{"compound": "V3CrPt12", "space_group": "Im-3m", "method": "r2SCAN meta-GGA", "net magnetization [μB/atom]": 0.4}
{"compound": "Al4CuNiRu2 (1 0 0)", "space_group": "I4mm", "system": "6.0 Å film", "method": "HSE06 hybrid DFT", "remark": "doubtful: it includes the strain energy of another functional's geometry", "γ_surf [J/m²]": 2.1}
{"compound": "Ni3In", "space_group": "P63/mmc", "system": "Ag substituting for Ni, 16.7% Ag", "method": "GAM", "largest atomic spin magnetic moment [Bohr magnetons]": 0.000}
{"compound": "Ca2CdAsBi", "space_group": "Cmc21", "system": "(100) surface, 8.9 Å film", "method": "DFT (PBEsol)", "electron affinity (EA) [eV]": 3.5}
{"compound": "TaNb2VN4", "space_group": "P3m1", "method": "r2SCAN meta-GGA", "lowest q = 0 optical phonon frequency ν_opt (minus sign if imaginary) [1/cm]": 119.8}
{"compound": "Al2La8Ge (1 0 0)", "space_group": "C2/m", "system": "8.8 Å film", "method": "r2SCAN meta-GGA", "average nearest-neighbor distance [angstrom]": 3.126, "separation of the film's two opposite outermost atomic planes [angstrom]": 7.596, "min. internuclear distance [angstrom]": 3.077}
{"compound": "lanthanum polonide", "space_group": "Fm-3m", "system": "neutral polonium interstitial, 32-atom cell", "method": "r2SCAN meta-GGA", "DOS near EF (about ±0.4 eV) [states/eV per atom]": 0.740}
{"compound": "Cd4SnGeO8", "space_group": "F-43m", "system": "neutral Sn vacancy, 56-atom cell", "method": "Hartree-Fock", "net spin magnetization integrated over the cell [Bohr magnetons]": 4, "largest atomic spin magnetic moment [Bohr magnetons]": 0.908}
{"compound": "ZnTi4GeC2", "space_group": "P-6m2", "method": "DFT (PBEsol)", "lowest q = 0 optical phonon frequency ν_opt (minus sign if imaginary) [1/cm]": 90.27}
{"compound": "ZrS2I2", "space_group": "C2/m", "system": "neutral zirconium antisite on the sulfur site (site 1 of 2), 30-atom cell", "method": "rVV10", "net spin magnetization integrated over the cell [Bohr magnetons]": 2, "largest atomic spin magnetic moment [Bohr magnetons]": 0.803}
{"compound": "Ge2BiSb3Te8", "space_group": "Cm", "method": "rev-vdW-DF2", "ρ [g/cm3]": 6.431, "average nearest-neighbor distance [angstrom]": 2.989, "lattice constant a [angstrom]": 28.59, "unit cell dimension b [angstrom]": 4.266, "lattice parameter c [angstrom]": 7.396, "conventional unit-cell parameter β [deg]": 94.95}
{"compound": "In2NAs", "space_group": "Pmc2_1", "system": "neutral vacancy on the indium sublattice (site 2 of 2), 32-atom cell", "method": "HSE12s", "DOS near EF (about ±0.4 eV) [states/eV per atom]": 0.179}
{"compound": "Au3CuIr4Ba8", "space_group": "R3m", "method": "r2SCAN meta-GGA", "DOS near EF (about ±0.4 eV) [states/eV per atom]": 0.671, "mixing enthalpy with respect to R3m Ba2IrCu and R3m Ba2IrAu [meV/atom]": -1.071}
{"compound": "CaSr2O3", "space_group": "P-3m1", "method": "HLE16", "computed Eg (direct) [eV]": 4.756}
{"compound": "CaSiN2", "space_group": "I-42d", "system": "(110) surface, 9.2 Å film", "method": "vdW-DF3-opt1", "remark": "doubtful: it includes the strain energy of another functional's geometry", "γ_surf [J/m²]": 1.7}
{"compound": "ZnLa2Ca", "space_group": "P4/mmm", "system": "neutral vacancy on the calcium sublattice, 32-atom cell, from the pure elements", "method": "PET-OMat-S (machine-learned potential)", "ΔEf [eV]": 1.0}
{"compound": "CsNbP2O8", "space_group": "C2/m", "system": "Br substituting for O (site 3 of 3), 1 in 24", "method": "DD-RSH-CAM", "remark": "doubtful", "computed largest spacing between adjacent energy levels near the Fermi level [eV]": 4.128}
{"compound": "AgPd3Ti2 (1 0 1)", "space_group": "P4/mmm", "system": "11.0 Å film", "method": "HSE06 hybrid DFT", "computed band-gap energy [eV]": 0.0}
{"compound": "Pd3Co5", "space_group": "I4/mmm", "system": "neutral cobalt antisite on the palladium site (next to 10 Co and 2 Pd), 32-atom cell, Pd-rich", "method": "GAM", "remark": "doubtful: it includes the strain energy of another functional's geometry", "ΔEf [eV]": -0.6}
{"compound": "scheelite-type strontium chromate(VI)", "system": "(0 0 1) face, 6.1 Å film", "method": "HSE06 hybrid DFT", "computed Eg (direct) [eV]": 4.245}
{"compound": "Ga2In4Se5S", "space_group": "P3m1", "system": "neutral vacancy on the indium sublattice (site 3 of 4), 36-atom cell, from the pure elements", "method": "r²SCAN+D3(BJ)", "remark": "doubtful", "ΔEf [eV]": 3.0}
{"compound": "PtTiSe3Te", "space_group": "P3m1", "system": "rhodium substituting for platinum, 1 in 4", "method": "DFT-LDA", "DOS near EF (about ±0.4 eV) [states/eV per atom]": 0.512}
{"compound": "Mo4VGe3", "space_group": "C2/c", "system": "neutral vacancy on the molybdenum sublattice, 32-atom cell", "method": "r2SCAN meta-GGA", "DOS near EF (about ±0.4 eV) [states/eV per atom]": 0.612}
{"compound": "Ir6Sc2B", "space_group": "Fm-3m", "method": "N12", "remark": "doubtful", "DOS near EF (about ±0.4 eV) [states/eV per atom]": 0.464}
{"compound": "AuSrP (11-20)", "space_group": "P-6m2", "system": "10.6 Å film", "method": "r2SCAN meta-GGA", "computed band-gap energy [eV]": 0.0}
{"compound": "Sc2SbTe", "space_group": "R3m", "system": "neutral vacancy on the scandium sublattice (site 1 of 2), 28-atom cell, from the pure elements", "method": "DFT (PBEsol)", "ΔEf [eV]": 1.9}
{"compound": "Fe6MnGe6", "space_group": "P6/mmm", "method": "DFT (PBEsol)", "DOS near EF (about ±0.4 eV) [states/eV per atom]": 0.873, "spin polarization near the Fermi level [%]": -49.60, "largest atomic spin magnetic moment [Bohr magnetons]": 3.637}
{"compound": "Hg3Cd2S3Se2 (0 1 0)", "space_group": "Imm2", "system": "4.2 Å film", "method": "r²SCAN+D3(BJ)-ATM", "electron affinity (EA) [eV]": 4.1}
{"compound": "CsCl-type ruthenium monosilicide", "space_group": "Pm-3m", "system": "hafnium substituting for ruthenium, 1 in 16", "method": "r2SCAN meta-GGA", "ΔE_sub [eV]": 2.8}
{"compound": "Fe3Si", "space_group": "P63/mmc", "system": "(0001) surface, 4.1 Å film", "method": "rVV10", "γ_surf [J/m²]": 2.0}
{"compound": "Ir2NiCu2Al5", "space_group": "Amm2", "method": "HSE06 hybrid DFT", "remark": "doubtful: it includes the strain energy of another functional's geometry", "E_form [eV atom⁻¹]": -0.7}
{"compound": "Rh7Yb4Sb6", "space_group": "Im-3m", "system": "indium substituting for antimony, 1 in 24", "method": "BEEF-vdW", "ΔE_sub [eV]": 0.7}